DFT results

According to DFT-r2SCAN, the (010) surface of Pb2Cd2S3Te [Cm] (10.2 Å film) has a nearest-neighbor distance averaged over all atoms of 2.610 Å, a z_max − z_min of the slab's atomic positions of 9.580 Å and a minimum interatomic distance of 2.470 Å.
According to MACE-MPA-0 (machine-learned potential), La2Zn2AlIn [Cm] has an incompressibility of 55 GPa.
According to DFT-HSE06, Fe_Cr in MgCrF6 [R-3] (1 in every 4 substituted) (remark: doubtful: the run may have ended in a false, metastable or unconverged electronic or spin state) has a computed largest energy gap near the Fermi level of 2.913 eV, a computed HOMO-LUMO gap of 2.913 eV, a net spin magnetization integrated over the cell of 8 Bohr magnetons and a maximum local spin moment of 2.005 Bohr magnetons.
According to DFT (LDA), VSn3Se8 [P-3m1] has a DOS within ~0.4 eV of E_F of 0.564 states/eV per atom, a spin polarization near the Fermi level of 33.58 % and a maximum local spin moment of 1.010 Bohr magnetons.
At the vdW-DF-cx level, Al substituting for Pb in MgPbS2 [R-3m] (1 in 16) shows a computed largest energy gap near the Fermi level of 0.925 eV and a computed HOMO-LUMO gap of 0.000 eV.
At the DFT-r2SCAN level, the (110) surface of AgInHfS3 [Cmcm] (10.5 Å film) shows an electron affinity (EA) of 4.25 eV.
At the HISS level, the (010) surface of RbSnCl3 [Amm2] (11.4 Å film) (remark: doubtful: the cells may differ in a second way, such as a distortion that only some of them made, so their differences needn't come from the stated change) shows an electron affinity (EA) of 2.70 eV.
According to SevenNet-l3i5 (machine-learned potential), ordered Sn0.5Si0.5O2 [I4_1md] has an average volume per atom of 10.3 Å³/atom.
According to HISS, the (001) surface of ZrCo4Ge6 [I-42m] (12.8 Å film) has a computed bandgap energy of 0.00 eV.
According to DFT-r2SCAN, Si substituting for O in rock-salt BaO [Fm-3m] (3.7% Si) has a cell length a of 5.593 Å, a mean distance between the dopant and its 6 nearest neighbours of 3.058 Å and a relative change in volume per atom of 2.659 %.
According to DFT-r2SCAN, neutral v_O (4-fold site) in caesium uranate (Cs2UO4) [Cmmm] (28-atom simulation cell) has a net spin magnetization integrated over the cell of 2 Bohr magnetons and a maximum local spin moment of 0.623 Bohr magnetons.
According to DFT-r2SCAN, the Ta2Se3 (110) surface [P2_1/m] (5.9-Å-thick slab) has a nearest-neighbor distance averaged over all atoms of 2.558 Å, a z_max − z_min of the slab's atomic positions of 5.159 Å and a minimum interatomic distance of 2.481 Å.
At the DFT-HSE06 level, the Hf2ZrCo3 (110) surface [P4/mmm] (6.6-Å-thick slab) shows a magnetization M of 0.33 Bohr magnetons per atom.
At the TASK level, AlNbO4 [P21212] shows a computed minimum direct band gap of 3.628 eV.
According to PBEsol+D3(BJ), a neutral As-on-S antisite (next to 2 As and 1 In) in a sheet of InAsS3 (20-atom cell, from the pure elements) (remark: doubtful: it includes the strain energy of another functional's geometry) has a formation enthalpy of 1.55 eV.
According to r2SCAN+D4, neutral P_i in In3P2Sb [P3m1] (48-atom simulation cell, with respect to the elemental phases) has a formation enthalpy of 2.72 eV.
According to DFT-HSE06, neutral Ga_P (site 4 of 7) in InGa4Al2P7 [R3m] (42-atom simulation cell) (remark: doubtful: the moment doesn't fit the electron count, so bands are partly filled on this k-mesh) has a computed largest energy gap near the Fermi level of 0.913 eV, a computed HOMO-LUMO gap of 0.000 eV, a net spin magnetization integrated over the cell of 1 Bohr magnetons and a maximum local spin moment of 0.153 Bohr magnetons.
According to DFT-HSE06, a neutral S-on-Te antisite (site 1 of 3) in Cd6STe5 [C222] (24-atom cell, from the pure elements) (remark: doubtful: it includes the strain energy of another functional's geometry) has a formation enthalpy of -0.07 eV.
At the DFT-PBEsol level, the PtPd2Ag6 (100) surface [C2/m] (12.7-Å-thick slab) shows a DOS within ~0.2 eV of E_F of 0.330 states/eV per atom.
According to r2SCAN+rVV10, the double perovskite La2FeCoO6 (11-20) surface [R-3] (10.9-Å-thick slab) has a maximum local spin moment of 3.854 Bohr magnetons.
At the DFT-r2SCAN level, Si_Al (next to 11 Al and 1 Ni) in NiAl8 [I4/mmm] (1 in every 24 substituted) shows a DOS within ~0.4 eV of E_F of 0.374 states/eV per atom.
At the r2SCAN+D3(BJ)-ATM level, the V4Pd (010) surface [Fmmm] (4.2-Å-thick slab) shows an electron work function of 4.71 eV.
At the DFT-r2SCAN level, La substituting for Y in YScIn2N4 [P21/m] (1 in 4) shows a substitution energy E_sub of 1.46 eV.
According to optB88-vdW, Al2GaP3 [C2/m] has a computed bandgap energy of 0.00 eV.